Calculated properties

- NiCuAl3 (space group P3m1, #156), at 2.5 GPa: PET-OMat-S (machine-learned potential) volume 14.0 Å³/atom